| Compound | Symmetry | Theory | Density of electronic states g(E) within roughly 0.2 eV on either side of the Fermi level [states/eV per atom] |
|---|---|---|---|
| Ga3AlN2As2 | Cmm2 | PBEsol+SOC | 0.130 |